Computed values

| formula | symmetry | system | theory | strain along the (0001) plane normal [%] |
|---|---|---|---|---|
| WMo2N3 | P-3m1, #164 | +0.8% (0001) biaxial strain | GGA-PBEsol | -0.457 |
| TaWCo3Cu | R3m, #160 | +1% (0001) biaxial strain | DFT-LDA | -0.769 |